DFT results

## W (110), bare, tetraisopropoxohafnium adsorbed on a full inhibitor layer of aniline (bound by aniline → C6H6N* + ½ H2; 2.7 per nm²), less one molecule per cell,, 1.48 nm² surface unit cell
transition-state theory on rev-vdW-DF2//r2SCAN+rVV10 results
remark: not checked against measurements; with estimated vibrations
Arrhenius activation energy for molecular desorption (250 °C): 1.03 eV
common logarithm of k_des in s⁻¹ for the molecularly adsorbed species leaving intact at 150 °C: 10.3
common logarithm of k_des in s⁻¹ for the molecularly adsorbed species leaving intact at 250 °C: 12.7

## fluorine-functionalized amorphous HfO₂ at a coverage of 6.7 F/nm², (cyclopentadienyl)tris(dimethylamido)hafnium adsorbed, 1.19 nm² surface unit cell
transition-state theory on r2SCAN+rVV10 results
remark: not checked against measurements; one patch of a glass that a learned potential made; the slab has a lower form
Arrhenius activation energy for molecular desorption (250 °C): 2.20 eV
log10 of the prefactor of molecular desorption in s⁻¹ at 250 °C: 23.1
common logarithm of k_des in s⁻¹ for the molecularly adsorbed species leaving intact at 150 °C: -3.1
common logarithm of k_des in s⁻¹ for the molecularly adsorbed species leaving intact at 250 °C: 1.9
common logarithm of k_des in s⁻¹ for the molecularly adsorbed species leaving intact at 350 °C: 5.3
common logarithm of k_des in s⁻¹ for the molecularly adsorbed species leaving intact at 450 °C: 7.7